r2SCAN, from the optical spectrum gives monoclinic Sr-In-Sn compound SrIn₂Sn₂ in C2/m, monoclinic a plasma frequency of the Drude term of 6.05 eV.
r2SCAN+rVV10 gives trigonal Mg₂Al₂PbC₂ (magnesium aluminum lead carbide) in P3̄m1, trigonal a theoretical electronic band gap of 0.0 eV.
r2SCAN predicts that CsN3 in C2/m has a heat of formation of -0.2 eV per atom. As measured, CsN3 (I4/mcm) has a formation enthalpy of -9.92 kJ/mol.
r2SCAN+rVV10 gives orthorhombic TiTa₃B₄ (titanium tantalum boride) in Pmm2, orthorhombic an atomic volume of 11 Å³ per atom.
r2SCAN+rVV10 gives orthorhombic Mo₂SBr₂ in Cmcm, orthorhombic a theoretical electronic band gap of 1.2 eV. In experiments on it, the band gap is 1.64 eV (single crystal, direct, freshly cleaved bulk crystal surface, p-type, scanning tunneling spectroscopy).
r2SCAN+rVV10 predicts that cubic CaPb₃Br₈ (calcium lead bromide) in Pm3̄m, cubic has a net spin moment of 0.0 μB per atom.
r2SCAN+rVV10 predicts that monoclinic SnSO₄ in P2₁/m, monoclinic has a calculated density of 4.09 g/cm3, an E_compound − E_competing phases of 65 meV atom⁻¹ and an atomization energy per atom of 4.49 eV per atom. In experiments on SnSO4 (orthorhombic, Pnma), the density is 4.15 g/cm³ (298 K).
r2SCAN+rVV10 predicts that CsGeIBr2 in P212121 has an electron density-of-states effective mass of 2.16 m_e, an effective electron mass m_n* in the direction of lowest mass of 0.28 m_e, an electron effective mass in the heaviest direction of 40.9 m_e, an energy separation to the next conduction band at the CBM of 0.00 eV, a DOS effective mass m_d* for holes of 3.56 m_e and a lowest hole effective mass in any crystal direction of 1.69 m_e.
DD-r2SCANH with spin-orbit coupling gives rhombohedral LiYS₂ (lithium yttrium sulfide) in R3̄m, rhombohedral a theoretical electronic band gap of 3.4 eV.
anisotropic Eliashberg theory in PBEsol predicts that cubic YRhH₃ (yttrium rhodium hydride) in Pm3̄m, cubic has an anisotropic Eliashberg T_c of 1.9 K.
r2SCAN gives Y3Ni in Pnma a heat of formation of -0.2 eV per atom.
an independent-particle absorption spectrum (PBEsol, shifted to HSE06's gap) gives monoclinic Cs₂U₂O₇ (cesium uranium oxide) in C2/m, monoclinic (gap: HSE06, wavelength: 589, thickness: 500) an Abbe value of 23.4.
PBEsol gives tetragonal Li-Zn-Al compound Li₄ZnAl₃ in P4̄m2, tetragonal a smallest principal value of the phonon-limited resistivity tensor at 300 K of 7.29 uOhm cm, a ratio of the largest to the smallest principal resistivity of 1.02, a ρ_ph(77 K) from Ziman's resistivity formula of 0.70 uOhm cm, a relative temperature coefficient of the electron-phonon resistivity, d(ln ρ)/dT, at 300 K of 0.41 % per K, a Drude relaxation time at 300 K of 22.4 fs and a plasma frequency (PBEsol) of 5.46 eV.
r2SCAN predicts that tetragonal Li-Ga-Al compound LiGa₂Al₂ in I4/mmm, tetragonal has a heat of formation of -0.2 eV per atom.
HSE06 predicts that RbNaSnO3 in C2/c has a theoretical smallest direct gap of 3.79 eV.
r2SCAN predicts that Ca3BiF4 in P4/mmm has a calculated density of 4.76 g/cm3, an atomization energy per atom of 4.93 eV per atom and a N(E_F) of 0.07 per eV per atom.